DFT results

PET-MAD-S 1.6 (machine-learned potential) predicts that YAgOS (I-4m2) has a lowest ω_opt(Γ) (< 0 if imaginary) of -245.0 cm⁻¹.

SevenNet-l3i5 (machine-learned potential) predicts that Ag5CuSn6 (P-3m1) has a lowest ω_opt(Γ) (< 0 if imaginary) of 31.33 cm⁻¹.

r2SCAN meta-GGA gives tetragonal Mg7La (P4/mmm) (+2% biaxial strain in the (001) plane) a lowest ω_opt(Γ) (< 0 if imaginary) of 50.12 cm⁻¹.

PET-OMat-S (machine-learned potential) gives antifluorite magnesium plumbide (+2% uniaxial strain along [110], other dimensions held) a lowest ω_opt(Γ) (< 0 if imaginary) of 151.6 cm⁻¹.

DFT (PBE) predicts that YSc2InN4 (I4/mmm) has a lowest ω_opt(Γ) (< 0 if imaginary) of 47.84 cm⁻¹.

PBE+D3(BJ) gives Se (P3121) (+4.5% biaxial strain in the (0001) plane, other dimensions held) a lowest ω_opt(Γ) (< 0 if imaginary) of 107.6 cm⁻¹.

PW91 predicts that LiZnAlF6 (P312) has a lowest ω_opt(Γ) (< 0 if imaginary) of 138.7 cm⁻¹.

SevenNet-l3i5 (machine-learned potential) predicts that AlB2-type ScB2 (P6/mmm) (-1% uniaxial strain along [11-20]) has a lowest ω_opt(Γ) (< 0 if imaginary) of 346.4 cm⁻¹.